{"compound": "bare TiN(111) with Ti as the outermost layer", "system": "etch step CHF3(g) → CHF2 (on 3 Ti) + F (on 3 Ti) (CHF3 breaking its C-F bond), cell area 0.93 nm²", "method": "r2SCAN+rVV10", "remark": "r2SCAN+rVV10's magnetism here may be an artefact", "F-C distance at the transition state (a bond that the reaction breaks) [Å]": 1.70, "lower bound on the transition state's imaginary frequency [cm-1]": 672}
{"compound": "clean rutile GeO2(110) surface", "system": "etch step CF4(g) → CF3 (on 1 O) + F (on 1 Ge) (CF4 breaking its C-F bond), in-plane cell area of 1.07 nm²", "method": "r2SCAN+rVV10", "remark": "sensitive to the slab's thickness", "F-C distance at the transition state (a bond that the reaction breaks) [Å]": 2.29}
{"compound": "bare (110) surface of In0.5Ga0.5As", "system": "etch step CH2F2(g) → CH2F (on 1 As) + F (on 1 Ga) (CH2F2 breaking its C-F bond), in-plane cell area of 1.46 nm²", "method": "r2SCAN+rVV10", "remark": "the alloy is an ordered stand-in", "F-C distance at the transition state (a bond that the reaction breaks) [Å]": 1.89, "lower bound on the transition state's imaginary frequency [cm-1]": 434}
{"compound": "bare RuO2(110)", "system": "etch step CF4(g) → CF3 (on 1 Ru) + F (on 1 Ru), where the CF3 is held only through its F, with no bond from its C to the surface (CF4 breaking its C-F bond), 1.18 nm² cell", "method": "r2SCAN+rVV10", "remark": "r2SCAN+rVV10's magnetism here may be an artefact", "F-C distance at the transition state (a bond that the reaction breaks) [Å]": 2.04, "lower bound on the transition state's imaginary frequency [cm-1]": 231}